First-principles data

| compound | case | functional | remark | result |
|---|---|---|---|---|
| ALD surface step H₂* + Cl* → HCl* + H* on Ru(0001) with 6.9 nm⁻² of preadsorbed Cl | 1.02 nm² surface supercell | harmonic transition-state theory on RPBE//rev-vdW-DF2 | - | log10 k_fwd (s⁻¹ per site, unit coverages) at 200 °C -1.5; log10 k_fwd (s⁻¹ per site, unit coverages) at 300 °C 0.3; log10 k_fwd (s⁻¹ per site, unit coverages) at 400 °C 1.6 |
| the reaction MoO2Br2* → MoOBr2* + O* on Mo(110) precovered with 10.7 O per nm² | 1.12 nm² cell | harmonic transition-state theory on rev-vdW-DF2 | this method missed its lab check on clean surfaces' barriers; the layer rearranges into a higher form than its reference, and a lower one may exist; it may split as it lands; the layer has a lower arrangement that the search missed; the saddle has no imaginary mode on a rigid slab; an earlier saddle may be higher; may be too fast, as any rise to the separated fragments isn't counted | log10(k_1/s⁻¹), forward step, T = 200 °C 5.7; log10(k_1/s⁻¹), forward step, T = 300 °C 6.9; log10(k_1/s⁻¹), forward step, T = 400 °C 7.7 |
| CHCHCHCHCCHC* dissociation to CCHCHCHCCHC* + H* at the (111) surface of iridium | - | harmonic transition-state theory on rev-vdW-DF2 | this method missed its lab check on barriers | log10(k_1/s⁻¹), forward step, T = 200 °C 8.5; log10(k_1/s⁻¹), forward step, T = 300 °C 9.3; log10(k_1/s⁻¹), forward step, T = 400 °C 9.9; log10(k_rev/s⁻¹) at 300 °C, per site at unit coverages 7.1 |
| H transfer from adsorbed HCOOH to adsorbed acac, giving Hacac* + HCOO*, on Rh(111) | Hacac: acetylacetone (enol), acac: acetylacetonate | harmonic transition-state theory on r²SCAN+rVV10//rev-vdW-DF2 | the same calculation in rev-vdW-DF2 missed its lab check on barriers; the slab's lower magnetic state isn't used | log10 k_fwd (s⁻¹ per site, unit coverages) at 200 °C 12.7; log10 k_fwd (s⁻¹ per site, unit coverages) at 300 °C 12.6; log10 k_fwd (s⁻¹ per site, unit coverages) at 400 °C 12.5; log10(k_rev/s⁻¹) at 300 °C, per site at unit coverages 8.5 |